We ran PET-OMAD-S+D3(BJ) (machine-learned potential) on monoclinic Al2SeS (space group P2_1/m, No. 11) and found that its lowest optical phonon frequency at Γ (imaginary shown as negative) is 42.42 cm^-1. When tetragonal MnNb8 (space group I4/mmm, No. 139) is calculated with PET-OMat-S (machine-learned potential), the lowest optical phonon frequency at Γ (imaginary shown as negative) is 101.0 cm^-1.